According to PBEsol ΔSCF on r²SCAN+rVV10 geometries, an As atom (bonded to 3 H, and to Al of the surface) of intact adsorbed AsH3 on a-Al2O3 with F coverage of 7.2 nm⁻² (coverage 0.90 per nm²) (remark: not checked against measurements; one small patch, and a learned potential made the glass; the surface is metastable, as it has a lower form) has an As 3d5/2 chemical shift referenced to the arsenic atom bonded to 3 H in the free AsH3 molecule of 1.07 eV.